Relaxed structures from a DFT study of Co on Mo's site beside an adatom of H in free-standing monolayer 2H-MoS2

They can include metastable forms and reference structures, such as a clean host or a free molecule. Learned potentials proposed many of the starting structures, and made any amorphous part.

A slab (CoHMo35S72, charge -1, net moment 5 μB), relaxed in r2SCAN+rVV10:
109
Lattice="19.0338 0 0 -9.5169 16.4837 0 0 0 19" pbc="T T F"
S 3.174 1.831 7.34
S 6.349 1.83 7.337
S 9.52 1.829 7.345
S 0.005 1.873 7.345
S -1.59 4.592 7.346
S 1.589 4.602 7.333
S 4.76 4.582 7.337
S 7.933 4.579 7.343
S 11.105 4.576 7.349
S -3.174 7.328 7.345
S -0.002 7.335 7.339
S 3.171 7.334 7.338
S 6.345 7.329 7.345
S 9.516 7.328 7.35
S 12.689 7.325 7.35
S -4.757 10.07 7.345
S -1.586 10.073 7.341
S 1.584 10.075 7.342
S 4.753 10.071 7.35
S -6.335 12.809 7.347
S -3.165 12.813 7.339
S 0.001 12.816 7.342
S -7.891 15.549 7.344
S -4.736 15.558 7.333
S -1.579 15.562 7.338
S 1.582 15.562 7.349
S 12.692 1.825 7.361
S 15.866 1.812 7.378
S 14.276 4.573 7.354
S 7.927 10.078 7.362
S 11.099 10.076 7.355
S 3.167 12.817 7.357
S 6.33 12.811 7.365
S 9.503 12.832 7.378
S 4.743 15.558 7.364
S 7.978 15.595 7.539
Co 0.145 0.081 8.894
Mo 4.763 2.749 8.89
Mo 7.932 2.745 8.896
Mo 11.1 2.745 8.906
Mo 14.274 2.749 8.918
Mo -1.584 2.775 8.906
Mo 1.605 2.785 8.892
Mo -3.173 5.504 8.905
Mo 0.002 5.511 8.897
Mo 3.174 5.507 8.893
Mo 6.344 5.495 8.896
Mo 9.517 5.494 8.901
Mo 12.689 5.494 8.905
Mo -4.757 8.242 8.903
Mo -1.586 8.246 8.899
Mo 1.584 8.246 8.897
Mo 4.754 8.24 8.901
Mo 7.928 8.239 8.907
Mo 11.104 8.241 8.906
Mo -6.335 10.983 8.905
Mo -3.168 10.985 8.899
Mo -0.002 10.987 8.899
Mo 3.163 10.981 8.907
Mo 6.325 10.976 8.919
Mo 9.519 10.985 8.919
Mo -7.906 13.723 8.906
Mo -4.743 13.729 8.897
Mo -1.583 13.731 8.897
Mo 1.575 13.731 8.906
Mo 4.74 13.725 8.926
Mo -6.301 16.479 8.892
Mo -3.16 16.477 8.893
Mo -0.004 16.479 8.9
Mo 3.152 16.472 8.919
Mo 7.887 13.662 8.956
Mo 6.258 16.481 8.956
S 3.176 1.833 10.441
S 6.345 1.829 10.447
S 0.015 1.863 10.437
S 4.757 4.578 10.447
S -7.894 15.564 10.438
S 9.51 1.829 10.456
S 12.679 1.832 10.467
S 15.867 1.85 10.475
S -1.581 4.598 10.46
S 1.593 4.599 10.453
S 7.928 4.576 10.452
S 11.101 4.579 10.459
S 14.275 4.586 10.464
S -3.17 7.332 10.459
S 0 7.334 10.455
S 3.168 7.327 10.454
S 6.34 7.32 10.456
S 9.516 7.322 10.459
S 12.691 7.326 10.459
S -4.751 10.071 10.459
S -1.586 10.073 10.456
S 1.577 10.069 10.458
S 4.74 10.056 10.466
S 7.927 10.063 10.468
S 11.111 10.068 10.465
S -6.325 12.815 10.46
S -3.164 12.815 10.455
S -0.008 12.814 10.458
S 3.148 12.806 10.468
S 6.301 12.778 10.5
S 9.537 12.815 10.476
S 7.891 15.545 10.488
S -4.736 15.562 10.453
S -1.587 15.562 10.454
S 1.562 15.56 10.466
S 4.699 15.55 10.5
H 7.307 15.207 11.667

A slab (CoHMo35S72, charge -1, net moment 1 μB), relaxed in HSE06:
109
Lattice="18.902 0 0 -9.451 16.3696 0 0 0 19" pbc="T T F"
S -6.281 12.727 7.742
S 6.243 12.679 7.724
S 9.453 12.71 7.727
S 7.778 15.385 7.7
S 6.3 1.829 7.81
S 9.461 1.821 7.791
S 12.628 1.826 7.803
S 7.88 4.545 7.794
S 11.043 4.542 7.794
S 14.206 4.538 7.824
S 4.719 4.557 7.826
S 0.001 7.246 7.836
S -3.135 7.261 7.81
S 3.136 7.263 7.804
S 6.296 7.264 7.783
S 9.459 7.264 7.775
S 12.617 7.262 7.786
S -4.716 9.996 7.774
S -1.575 9.992 7.788
S 1.559 9.988 7.785
S 4.7 9.979 7.764
S 7.867 9.984 7.751
S 11.038 9.991 7.757
S -3.151 12.735 7.776
S -0.01 12.727 7.776
S 3.122 12.717 7.762
S -7.88 15.478 7.77
S -4.724 15.485 7.776
S -1.576 15.465 7.783
S 1.567 15.461 7.779
S 4.696 15.454 7.767
S 15.822 1.841 7.862
S 3.134 1.88 7.863
S -1.54 4.509 7.888
S 1.565 4.507 7.89
S 0.025 1.553 8.255
Co 9.348 15.846 9.129
Mo 3.205 0.062 9.344
Mo 7.891 2.729 9.343
Mo 11.038 2.724 9.341
Mo 6.313 5.464 9.347
Mo 9.461 5.455 9.333
Mo 12.611 5.454 9.348
Mo -4.723 8.189 9.336
Mo 4.722 8.184 9.331
Mo 7.879 8.182 9.315
Mo 11.033 8.182 9.317
Mo -6.297 10.917 9.306
Mo -3.151 10.915 9.325
Mo -0.007 10.914 9.331
Mo 3.138 10.906 9.318
Mo 6.281 10.891 9.298
Mo 9.448 10.902 9.286
Mo -7.859 13.627 9.269
Mo -4.734 13.647 9.314
Mo -1.577 13.643 9.325
Mo 1.565 13.636 9.321
Mo 4.703 13.617 9.3
Mo 7.817 13.581 9.253
Mo 6.26 16.345 9.319
Mo -3.142 16.362 9.339
Mo 0.001 16.366 9.333
Mo 3.143 16.36 9.331
Mo 4.75 2.747 9.382
Mo 14.19 2.723 9.375
Mo -3.145 5.468 9.386
Mo 0.009 5.464 9.426
Mo 3.156 5.483 9.385
Mo -1.575 8.192 9.358
Mo 1.575 8.192 9.356
Mo -1.576 2.775 9.514
Mo 1.656 2.773 9.521
S -7.988 15.53 10.72
S 7.877 10.009 10.845
S 11.02 10.014 10.847
S 6.282 12.705 10.843
S 9.441 12.734 10.808
S 7.879 15.422 10.754
S 6.337 1.81 10.898
S 9.463 1.813 10.886
S 12.597 1.803 10.895
S 15.729 1.76 10.939
S 11.03 4.546 10.886
S 14.168 4.55 10.915
S 4.757 4.576 10.917
S 7.893 4.551 10.887
S -3.162 7.307 10.906
S 0.002 7.317 10.926
S 3.164 7.312 10.907
S 6.313 7.291 10.877
S 9.457 7.284 10.867
S 12.598 7.286 10.88
S -4.735 10.019 10.869
S -1.583 10.023 10.886
S 1.572 10.021 10.884
S 4.721 10.006 10.865
S -6.32 12.746 10.851
S -3.162 12.738 10.865
S -0.006 12.734 10.874
S 3.141 12.723 10.862
S -4.724 15.449 10.886
S 1.571 15.448 10.877
S 4.708 15.421 10.865
S -1.571 15.453 10.882
S 3.237 1.808 10.965
S -1.601 4.631 10.996
S 1.628 4.638 10.999
H 0.007 0.806 11.137
S 0.037 2.146 11.3

A slab (CoHMo35S72, charge -1, net moment 3 μB), relaxed in HSE06:
109
Lattice="18.902 0 0 -9.451 16.3696 0 0 0 19" pbc="T T F"
S 3.186 1.837 7.34
S 0.022 1.875 7.333
S 1.588 4.593 7.343
S -7.828 15.449 7.33
S -4.681 15.445 7.34
S 6.325 1.821 7.365
S 9.466 1.816 7.389
S 12.608 1.806 7.416
S 15.75 1.763 7.44
S 11.033 4.544 7.396
S 14.178 4.532 7.4
S -1.579 4.569 7.366
S 4.739 4.568 7.366
S 7.887 4.553 7.382
S -3.155 7.279 7.386
S -0.001 7.292 7.374
S 3.154 7.295 7.377
S 6.306 7.288 7.39
S 9.453 7.282 7.396
S 12.601 7.275 7.393
S -4.73 10.003 7.387
S -1.576 10.005 7.383
S 1.575 10.011 7.39
S 4.721 10.011 7.404
S 7.868 10.012 7.418
S 11.016 10.01 7.404
S -6.306 12.726 7.38
S -3.143 12.723 7.377
S 0.005 12.728 7.39
S 3.152 12.731 7.421
S 9.403 12.742 7.44
S -1.558 15.453 7.376
S 1.578 15.452 7.405
S 6.299 12.74 7.455
S 4.718 15.443 7.45
S 7.935 15.511 7.692
Co 0.378 0.192 8.762
Mo 3.221 0.006 8.873
Mo 4.744 2.74 8.9
Mo 7.885 2.73 8.925
Mo 11.028 2.727 8.947
Mo -1.579 2.769 8.913
Mo 1.616 2.781 8.875
Mo -3.147 5.462 8.933
Mo 0.006 5.471 8.913
Mo 3.154 5.474 8.914
Mo 6.306 5.462 8.925
Mo 9.456 5.458 8.937
Mo 12.606 5.457 8.942
Mo -4.725 8.187 8.937
Mo -1.576 8.189 8.929
Mo 1.573 8.19 8.929
Mo 4.721 8.185 8.939
Mo 7.876 8.183 8.948
Mo 11.029 8.184 8.944
Mo -6.295 10.916 8.939
Mo -3.15 10.911 8.93
Mo -0.006 10.911 8.937
Mo -4.716 13.643 8.915
Mo -1.574 13.637 8.929
Mo 11.021 13.616 8.927
Mo -3.135 16.363 8.912
Mo -0.003 16.366 8.938
Mo 14.176 2.725 8.963
Mo 3.138 10.904 8.954
Mo 6.279 10.896 8.974
Mo 9.449 10.908 8.968
Mo 1.562 13.633 8.955
Mo 4.699 13.625 8.998
Mo 3.125 16.36 8.975
Mo 7.844 13.574 9.058
Mo 6.216 16.34 9.051
S 0.014 1.749 10.338
S -7.924 15.535 10.347
S 3.166 1.825 10.425
S 6.301 1.819 10.457
S 9.444 1.819 10.484
S 12.591 1.827 10.509
S 15.774 1.849 10.51
S 4.726 4.548 10.459
S 7.875 4.546 10.475
S -1.556 4.562 10.473
S 1.583 4.551 10.459
S 11.027 4.551 10.488
S 14.183 4.558 10.492
S -3.146 7.279 10.481
S 0 7.276 10.472
S 3.144 7.271 10.477
S 6.297 7.267 10.484
S 9.455 7.271 10.49
S 12.607 7.276 10.488
S -4.722 10.007 10.484
S -1.581 10.001 10.481
S 1.559 9.993 10.489
S 4.702 9.978 10.506
S 7.873 9.986 10.509
S 11.041 9.998 10.495
S -6.292 12.75 10.475
S -3.154 12.734 10.472
S -0.019 12.723 10.49
S 3.112 12.708 10.519
S 9.491 12.714 10.529
S -4.718 15.465 10.459
S -1.584 15.457 10.476
S 1.539 15.452 10.505
S 6.249 12.666 10.56
S 4.635 15.437 10.564
S 7.772 15.395 10.708
H 6.954 14.915 11.67

A slab (CoHMo35S72, charge -1, net moment 3 μB), relaxed in HSE06:
109
Lattice="18.902 0 0 -9.451 16.3696 0 0 0 19" pbc="T T F"
S -6.264 12.698 7.735
S 6.27 12.695 7.735
S 9.455 12.686 7.734
S -7.84 15.42 7.731
S 7.841 15.413 7.737
S 6.285 1.822 7.804
S 9.452 1.818 7.79
S 12.621 1.824 7.8
S 4.709 4.543 7.819
S 7.87 4.537 7.791
S 11.034 4.537 7.791
S 14.196 4.542 7.817
S -3.139 7.275 7.801
S 0.002 7.271 7.824
S 3.14 7.271 7.799
S 6.291 7.258 7.782
S 9.452 7.256 7.774
S 12.612 7.258 7.782
S -4.709 9.989 7.768
S -1.569 10 7.783
S 1.568 9.999 7.783
S 4.71 9.987 7.767
S 7.865 9.976 7.756
S 11.037 9.976 7.756
S -3.14 12.73 7.771
S -0.002 12.732 7.776
S 3.136 12.724 7.767
S -4.727 15.47 7.78
S -1.578 15.464 7.783
S 1.57 15.463 7.78
S 4.704 15.452 7.761
S 3.102 1.857 7.854
S 15.816 1.852 7.855
S 1.561 4.538 7.869
S -1.558 4.561 7.863
S -0.018 1.732 8.143
Co 9.483 15.921 9.166
Mo 3.168 0.012 9.333
Mo 7.877 2.723 9.341
Mo 11.03 2.721 9.339
Mo 9.452 5.447 9.331
Mo 6.301 5.453 9.344
Mo 12.604 5.452 9.343
Mo -4.724 8.188 9.331
Mo 4.724 8.186 9.331
Mo 7.874 8.172 9.316
Mo 11.03 8.171 9.316
Mo -6.287 10.898 9.304
Mo -3.146 10.913 9.322
Mo 0 10.919 9.33
Mo 3.146 10.911 9.32
Mo 6.288 10.897 9.304
Mo 9.451 10.884 9.291
Mo -4.723 13.629 9.311
Mo -1.573 13.641 9.324
Mo 1.572 13.639 9.322
Mo 4.717 13.626 9.306
Mo 7.853 13.571 9.27
Mo 11.057 13.568 9.27
Mo 6.258 16.345 9.314
Mo -3.15 16.361 9.337
Mo -0.002 16.366 9.332
Mo 3.147 16.361 9.33
Mo 4.725 2.729 9.373
Mo 14.183 2.727 9.368
Mo -3.155 5.487 9.376
Mo 0.001 5.491 9.41
Mo 3.154 5.485 9.375
Mo -1.575 8.202 9.352
Mo 1.578 8.201 9.351
Mo -1.587 2.83 9.479
Mo 1.616 2.795 9.488
S 7.927 15.465 10.744
S 7.875 9.996 10.849
S 11.027 9.996 10.849
S 9.454 12.703 10.82
S -7.948 15.444 10.757
S 3.186 1.789 10.942
S 6.315 1.805 10.895
S 9.453 1.811 10.884
S 12.595 1.804 10.891
S 15.742 1.779 10.92
S 7.882 4.544 10.885
S 11.023 4.542 10.883
S 4.741 4.558 10.909
S 14.164 4.552 10.909
S -3.164 7.317 10.902
S 0.003 7.331 10.921
S 3.164 7.313 10.902
S 6.306 7.281 10.877
S 9.452 7.273 10.867
S 12.597 7.28 10.877
S -4.727 10.01 10.869
S -1.577 10.027 10.884
S 1.578 10.026 10.883
S 4.727 10.009 10.868
S -6.298 12.713 10.854
S -3.153 12.732 10.866
S 0 12.737 10.874
S 3.151 12.729 10.864
S 6.3 12.715 10.851
S -4.733 15.439 10.875
S 4.718 15.429 10.872
S -1.575 15.452 10.88
S 1.573 15.452 10.876
S 1.616 4.648 10.978
S -1.61 4.664 10.981
H -0.054 0.845 11.123
S 0.008 2.187 11.269

A slab (CoHMo35S72, charge -1, net moment 5 μB), relaxed in HSE06:
109
Lattice="18.902 0 0 -9.451 16.3696 0 0 0 19" pbc="T T F"
S -0.005 1.918 7.332
S -7.791 15.405 7.332
S 3.168 1.829 7.357
S 6.318 1.821 7.369
S 9.462 1.82 7.385
S 12.61 1.813 7.408
S 15.761 1.787 7.435
S 11.033 4.547 7.391
S 14.18 4.541 7.397
S -1.583 4.579 7.38
S 1.586 4.584 7.361
S 4.736 4.56 7.369
S 7.886 4.553 7.38
S -3.151 7.282 7.386
S 0 7.292 7.376
S 3.154 7.29 7.375
S 6.307 7.284 7.385
S 9.455 7.281 7.392
S 12.603 7.276 7.392
S -4.72 9.999 7.386
S -1.572 10.005 7.381
S 1.575 10.008 7.384
S 4.721 10.004 7.394
S 7.875 10.013 7.408
S 11.022 10.009 7.397
S -6.277 12.709 7.381
S -3.136 12.724 7.376
S 0.004 12.729 7.384
S 3.146 12.729 7.405
S 6.282 12.724 7.422
S 9.428 12.755 7.435
S 4.709 15.447 7.422
S -4.687 15.451 7.361
S -1.561 15.455 7.375
S 1.574 15.455 7.394
S 7.904 15.476 7.601
Co 0.196 0.11 8.836
Mo 3.201 0.007 8.898
Mo 4.739 2.735 8.909
Mo 7.883 2.731 8.924
Mo 11.028 2.729 8.941
Mo -1.558 2.775 8.928
Mo 1.607 2.768 8.897
Mo -3.15 5.472 8.937
Mo 0.005 5.479 8.921
Mo 3.158 5.474 8.916
Mo 6.307 5.461 8.924
Mo 9.455 5.459 8.934
Mo 12.605 5.459 8.94
Mo -4.721 8.187 8.937
Mo -1.572 8.192 8.93
Mo 1.575 8.191 8.927
Mo 4.723 8.183 8.933
Mo 7.877 8.185 8.941
Mo 11.03 8.186 8.94
Mo -6.287 10.905 8.938
Mo -3.142 10.911 8.931
Mo -0.001 10.912 8.932
Mo 3.14 10.905 8.944
Mo -7.828 13.632 8.928
Mo -4.703 13.634 8.922
Mo -1.569 13.638 8.928
Mo 1.563 13.636 8.944
Mo -3.131 16.367 8.917
Mo -0.002 16.368 8.933
Mo 14.178 2.733 8.956
Mo 6.281 10.896 8.96
Mo 9.456 10.912 8.957
Mo 4.699 13.626 8.975
Mo 7.813 13.564 9.019
Mo 3.126 16.36 8.96
Mo 6.201 16.352 9.019
S 3.16 1.824 10.445
S 0.011 1.856 10.436
S -7.837 15.452 10.436
S 6.303 1.821 10.463
S 9.446 1.82 10.479
S 12.593 1.825 10.497
S 15.772 1.848 10.5
S 4.729 4.548 10.463
S 7.876 4.547 10.474
S -1.564 4.577 10.479
S 1.589 4.562 10.461
S 11.026 4.55 10.484
S 14.18 4.559 10.492
S -3.144 7.286 10.484
S 0.004 7.284 10.476
S 3.148 7.274 10.475
S 6.3 7.269 10.48
S 9.454 7.273 10.485
S 12.606 7.278 10.486
S -4.713 10.003 10.485
S -1.573 10.005 10.481
S 1.565 9.997 10.485
S 4.705 9.98 10.495
S 7.877 9.993 10.498
S 11.039 10 10.492
S -6.269 12.726 10.479
S -3.141 12.731 10.477
S -0.011 12.726 10.485
S 3.116 12.712 10.503
S 6.24 12.671 10.545
S 9.487 12.733 10.501
S 4.642 15.437 10.545
S -4.705 15.465 10.461
S -1.577 15.458 10.475
S 1.545 15.454 10.495
S 7.785 15.408 10.614
H 7.055 14.986 11.668

A slab (CoHMo35S72, charge -1, net moment 1 μB), relaxed in HSE06:
109
Lattice="18.902 0 0 -9.451 16.3696 0 0 0 19" pbc="T T F"
S 3.162 1.826 7.331
S 1.566 4.566 7.347
S -7.761 15.406 7.291
S -4.653 15.432 7.329
S -0.017 1.807 7.362
S 6.317 1.817 7.36
S 9.456 1.818 7.39
S 12.587 1.808 7.425
S 15.699 1.786 7.448
S -1.599 4.542 7.374
S 11.02 4.549 7.399
S 14.162 4.545 7.409
S 4.725 4.559 7.365
S 7.875 4.555 7.383
S -3.156 7.273 7.387
S -0.004 7.274 7.381
S 3.149 7.284 7.382
S 6.299 7.29 7.393
S 9.442 7.288 7.399
S 12.592 7.281 7.395
S -4.722 9.994 7.384
S -1.566 9.996 7.383
S 1.584 10.007 7.395
S 4.729 10.02 7.415
S 7.865 10.025 7.424
S 11.008 10.016 7.403
S -6.278 12.705 7.368
S -3.123 12.712 7.368
S 0.02 12.725 7.392
S 3.171 12.744 7.434
S 9.403 12.768 7.449
S -1.545 15.449 7.373
S 1.589 15.453 7.409
S 6.316 12.775 7.477
S 4.756 15.473 7.478
S 8.085 15.613 7.811
Co 0.495 0.161 8.718
Mo 1.566 2.745 8.869
Mo 4.729 2.726 8.893
Mo 7.87 2.729 8.923
Mo 17.242 2.742 8.934
Mo -0.004 5.446 8.917
Mo -3.151 5.466 8.94
Mo 3.14 5.453 8.914
Mo 6.294 5.459 8.926
Mo 9.442 5.463 8.939
Mo 12.588 5.468 8.946
Mo -4.725 8.185 8.937
Mo -1.578 8.181 8.931
Mo 1.572 8.181 8.932
Mo 4.718 8.183 8.943
Mo 11.021 8.193 8.945
Mo -6.29 10.908 8.933
Mo -3.141 10.905 8.927
Mo 0.002 10.906 8.938
Mo -7.839 13.615 8.914
Mo -4.695 13.631 8.905
Mo -1.564 13.632 8.926
Mo -6.228 16.339 8.854
Mo -3.127 16.361 8.906
Mo 0 16.365 8.939
Mo 11.009 2.733 8.952
Mo 14.143 2.74 8.977
Mo 7.869 8.19 8.952
Mo 3.145 10.909 8.962
Mo 6.289 10.913 8.986
Mo 9.448 10.921 8.971
Mo 1.57 13.637 8.96
Mo 4.717 13.646 9.016
Mo 3.125 16.362 8.985
Mo 15.676 0.053 9.093
Mo 7.846 13.618 9.087
S -0.017 1.656 10.303
S -7.87 15.486 10.343
S 3.14 1.8 10.41
S -4.703 15.453 10.448
S 6.287 1.813 10.453
S 9.428 1.819 10.485
S 12.561 1.83 10.518
S -1.57 4.547 10.484
S 1.563 4.515 10.455
S 4.712 4.531 10.455
S 7.861 4.545 10.475
S 11.011 4.558 10.492
S 14.163 4.579 10.498
S -3.148 7.279 10.486
S -0.003 7.259 10.471
S 3.138 7.257 10.477
S 6.29 7.265 10.487
S 9.447 7.277 10.491
S 12.598 7.286 10.489
S -4.716 10.004 10.482
S -1.575 9.995 10.481
S 1.563 9.988 10.492
S 4.707 9.981 10.51
S 7.877 9.995 10.516
S 11.039 10.006 10.495
S -6.266 12.736 10.466
S -3.141 12.726 10.469
S -0.011 12.72 10.49
S 3.121 12.717 10.525
S 9.509 12.736 10.528
S -1.578 15.453 10.473
S 1.54 15.453 10.511
S 15.716 1.898 10.553
S 6.257 12.687 10.581
S 4.644 15.463 10.583
S 7.786 15.449 10.748
H 6.969 14.964 11.709

A slab (CoHMo35S72, charge -2), relaxed in r2SCAN+rVV10:
109
Lattice="19.0338 0 0 -9.5169 16.4837 0 0 0 19" pbc="T T F"
S 3.178 1.834 7.306
S 6.355 1.823 7.341
S -0.014 1.904 7.3
S -1.606 4.607 7.338
S 1.585 4.637 7.309
S 4.757 4.59 7.341
S -6.329 12.788 7.338
S -7.875 15.518 7.3
S -4.708 15.536 7.309
S 9.525 1.824 7.372
S 12.687 1.812 7.406
S 15.832 1.788 7.422
S 7.932 4.578 7.363
S 11.104 4.572 7.379
S 14.272 4.57 7.387
S -3.174 7.335 7.363
S -0.001 7.35 7.354
S 6.343 7.335 7.372
S 9.512 7.328 7.379
S 12.688 7.324 7.375
S 3.176 7.352 7.356
S -4.75 10.065 7.363
S -1.575 10.078 7.362
S 1.598 10.091 7.373
S 4.763 10.094 7.391
S 7.914 10.079 7.405
S 11.095 10.073 7.387
S -3.151 12.806 7.354
S 0.022 12.821 7.373
S 3.202 12.837 7.418
S 9.465 12.815 7.422
S -1.561 15.556 7.356
S 1.607 15.56 7.392
S 6.376 12.862 7.46
S 4.811 15.573 7.46
S 8.212 15.73 7.837
Co 0.525 0.302 8.693
Mo 1.575 2.81 8.837
Mo -6.295 16.441 8.837
Mo 4.754 2.743 8.875
Mo 7.925 2.74 8.911
Mo 11.094 2.743 8.94
Mo 17.371 2.803 8.905
Mo -3.164 5.515 8.923
Mo 0 5.511 8.894
Mo 3.165 5.51 8.895
Mo 6.336 5.491 8.911
Mo 9.512 5.491 8.926
Mo 12.687 5.497 8.932
Mo -4.753 8.244 8.924
Mo 4.753 8.245 8.929
Mo 7.924 8.235 8.939
Mo 11.105 8.237 8.932
Mo -1.585 8.252 8.916
Mo 1.587 8.253 8.917
Mo -6.322 10.984 8.922
Mo -3.163 10.983 8.916
Mo 0.004 10.991 8.927
Mo 11.114 13.641 8.905
Mo -4.744 13.726 8.894
Mo -1.576 13.73 8.916
Mo -3.162 16.468 8.895
Mo 0.001 16.475 8.929
Mo 14.258 2.749 8.96
Mo 3.171 10.989 8.95
Mo 6.328 10.985 8.974
Mo 9.511 10.972 8.96
Mo 1.586 13.733 8.95
Mo 4.764 13.739 9.007
Mo 3.162 16.469 8.974
Mo 15.815 0.035 9.077
Mo 7.939 13.677 9.076
S -0.011 1.74 10.286
S -8.014 15.603 10.286
S 3.146 1.815 10.391
S 6.322 1.822 10.445
S 1.578 4.575 10.444
S 4.74 4.562 10.445
S -4.765 15.561 10.443
S 9.497 1.828 10.48
S 12.665 1.837 10.511
S 15.854 1.9 10.535
S -1.572 4.602 10.474
S 7.916 4.569 10.468
S 11.096 4.581 10.485
S 14.276 4.603 10.489
S -3.164 7.337 10.48
S 0.001 7.328 10.463
S 3.163 7.319 10.47
S 6.332 7.309 10.48
S 9.516 7.317 10.485
S 12.694 7.328 10.483
S 7.925 10.048 10.511
S -4.744 10.073 10.48
S -1.584 10.074 10.477
S 1.577 10.066 10.488
S 4.74 10.052 10.508
S 11.126 10.06 10.488
S -6.317 12.819 10.473
S -3.169 12.819 10.463
S -0.01 12.815 10.488
S 3.152 12.808 10.522
S 9.573 12.778 10.535
S -1.596 15.562 10.47
S 1.56 15.561 10.508
S 6.318 12.77 10.578
S 4.702 15.569 10.578
S 7.886 15.541 10.739
H 7.059 15.063 11.7

A slab (CoHMo35S72, charge -2), relaxed in r2SCAN+rVV10:
109
Lattice="19.0338 0 0 -9.5169 16.4837 0 0 0 19" pbc="T T F"
S 7.919 10.064 7.736
S 11.115 10.064 7.736
S -6.294 12.791 7.708
S 6.295 12.791 7.708
S 9.517 12.809 7.707
S -7.868 15.544 7.715
S 7.868 15.544 7.716
S -4.731 15.575 7.744
S 4.731 15.575 7.744
S 6.334 1.838 7.79
S 9.517 1.833 7.775
S 12.701 1.838 7.79
S 3.136 1.881 7.84
S 15.898 1.881 7.84
S 4.739 4.585 7.809
S 7.924 4.577 7.777
S 11.111 4.577 7.777
S 14.295 4.585 7.809
S -3.152 7.31 7.79
S 0 7.289 7.822
S 3.153 7.31 7.79
S 6.333 7.318 7.767
S 9.517 7.319 7.757
S 12.701 7.318 7.767
S -4.736 10.056 7.751
S -1.576 10.055 7.769
S 1.576 10.055 7.769
S 4.737 10.056 7.751
S -3.152 12.812 7.751
S 0 12.811 7.758
S 3.153 12.812 7.751
S -1.578 15.567 7.762
S 1.579 15.567 7.762
S -1.559 4.527 7.875
S 1.56 4.527 7.875
S 0 1.502 8.282
Co 9.517 15.87 9.11
Mo -7.871 13.704 9.242
Mo 7.872 13.704 9.242
Mo 3.258 0.037 9.319
Mo 15.777 0.037 9.319
Mo 7.934 2.746 9.332
Mo 11.101 2.746 9.332
Mo 6.346 5.501 9.338
Mo 9.517 5.496 9.323
Mo 12.689 5.501 9.338
Mo -4.751 8.244 9.324
Mo -1.585 8.246 9.349
Mo 1.585 8.246 9.349
Mo 4.752 8.244 9.324
Mo 7.928 8.245 9.305
Mo 11.106 8.245 9.305
Mo -6.326 10.983 9.29
Mo -3.162 10.984 9.312
Mo 0 10.987 9.322
Mo 3.163 10.984 9.312
Mo 6.327 10.983 9.29
Mo 9.517 10.988 9.272
Mo -4.745 13.728 9.295
Mo -1.578 13.731 9.313
Mo 1.578 13.731 9.313
Mo 4.746 13.728 9.295
Mo -3.159 16.466 9.325
Mo 0 16.477 9.323
Mo 3.16 16.466 9.325
Mo 4.766 2.759 9.368
Mo 14.269 2.759 9.368
Mo -3.165 5.515 9.378
Mo 0 5.492 9.419
Mo 3.165 5.515 9.378
Mo 1.636 2.778 9.507
Mo 17.398 2.778 9.507
S -7.985 15.599 10.708
S 7.986 15.599 10.708
S 7.934 10.09 10.84
S 11.1 10.09 10.84
S -6.339 12.819 10.843
S 6.34 12.819 10.843
S 9.517 12.836 10.794
S 6.367 1.817 10.892
S 9.517 1.825 10.883
S 12.667 1.817 10.892
S 4.777 4.598 10.914
S 7.938 4.582 10.884
S 11.097 4.582 10.884
S 14.257 4.598 10.914
S 6.353 7.343 10.876
S 9.517 7.34 10.863
S 12.682 7.343 10.876
S -3.182 7.358 10.907
S 0 7.36 10.925
S 3.183 7.358 10.907
S -4.758 10.083 10.865
S -1.586 10.088 10.885
S 1.587 10.088 10.885
S 4.759 10.083 10.865
S -3.17 12.817 10.86
S 0 12.819 10.874
S 3.171 12.817 10.86
S -4.741 15.54 10.879
S 4.741 15.54 10.879
S -1.579 15.554 10.879
S 1.579 15.554 10.879
S 3.235 1.803 10.95
S 15.799 1.803 10.95
S -1.623 4.651 10.997
S 1.624 4.651 10.997
H 0.001 0.776 11.068
S 0 2.114 11.293
